We ran r2SCAN+SOC on the (010) Al2AuTi3 surface (Cmmm, orthorhombic) (film thickness 17.6 Å) and found that its work function is 4.17 eV. When Bi4STe5 (P1) is calculated with r2SCAN+D3(BJ)-ATM, the calculated widest gap near the Fermi level is 0.758 eV and the calculated gap between filled and empty levels is 0.758 eV. When the (110) AgSbTe2 surface (Fd-3m, cubic) (film thickness 9.0 Å) is calculated with DFT (LDA) (remark: doubtful: it includes the strain energy of another functional's geometry), the surface energy is 0.37 J/m2. We ran DFT (PBEsol) on a Sn(Si) center (site 2 of 2) in Pt10GeSi4 (P-1, triclinic) (1 out of 8) and found that its density of states within about 0.4 eV of the Fermi level is 0.225 states/eV per atom.